Simulation summary

ordered In0.25Al0.0625Ga0.6875As0.75Sb0.25 (P3m1) by r²SCAN → lattice parameter along the a axis 8.323 Å, c 13.75 Å
tetragonal AgInS2 by GGA-PBEsol → lattice parameter along the a axis 5.804 Å, c 11.33 Å; vs experiment: a = 5.828, c = 11.19 Å (chalcopyrite, 298 K, low-temperature form)
Zr2TiNi4Sb4 (I-42m) by r²SCAN → lattice parameter along the a axis 6.007 Å, c 11.91 Å
ordered CuGa0.5Al0.5O2 (P-3m1), substitutional Sn on the Ga site, 1 in 4 by r²SCAN → lattice parameter along the a axis 2.948 Å, c 11.55 Å, average distance from the impurity site to the 6 nearest atoms 2.068 Å, ΔV_atom/V_atom 4.074 %
MgGa5O8 (F-43m) by r²SCAN → lattice parameter along the a axis 8.431 Å
TiTaW (P3m1) by r²SCAN → lattice parameter along the a axis 4.532 Å, c 2.832 Å
RbCrCl3 (C2/c) by r²SCAN (remark: not the ground state) → lattice parameter along the a axis 12.22 Å, lattice parameter b 7.024 Å, c 12.74 Å
Sb2Te5, 2D sheet by GGA-PBEsol → lattice parameter along the a axis 4.103 Å, lattice parameter b 19.28 Å, distance between the outermost atomic planes 4.260 Å
ordered Cd0.5Hg0.5Se0.5Te0.5 (P1) by r²SCAN → lattice parameter along the a axis 4.518 Å, lattice parameter b 9.015 Å, c 10.01 Å
S (P32) by r2SCAN+D3(BJ) → lattice parameter along the a axis 7.559 Å, c 4.367 Å
BaSrSi (Pnma) by HSE06 → lattice parameter along the a axis 8.591 Å, lattice parameter b 5.251 Å, c 9.622 Å, calculated density 3.872 g/cm³, nearest-neighbor distance averaged over all atoms 3.288 Å, shortest interatomic distance 3.240 Å
Ba8Pd3Cu (R-3m), substitutional Pt on the Pd site, 1 in 6 by r²SCAN → lattice parameter along the a axis 9.258 Å, c 22.79 Å, average distance from the impurity site to the 6 nearest atoms 3.136 Å, ΔV_atom/V_atom -0.130 %
Fe4Al3Si (P4/mmm), Ge substituting for Al (14-fold site), 1 in 12 by GGA-PBEsol → lattice parameter along the a axis 2.803 Å, c 11.32 Å, average distance from the impurity site to the 14 nearest atoms 2.601 Å, ΔV_atom/V_atom -0.171 %
BaMg2Ag2Ga2 (R-3m) by r²SCAN → lattice parameter along the a axis 4.570 Å, c 27.05 Å
GdNiO3 (R-3c), substitutional Sr on the Gd site, 1 in 8 by GGA-PBEsol → lattice parameter along the a axis 5.368 Å, c 12.47 Å, average distance from the impurity site to the 3 nearest atoms 2.388 Å, ΔV_atom/V_atom 0.020 %
L12 MnNi3, substitutional Si on the Ni site, 1 in 24 by r²SCAN → lattice parameter along the a axis 3.548 Å, average distance from the impurity site to the 12 nearest atoms 2.508 Å, ΔV_atom/V_atom -0.002 %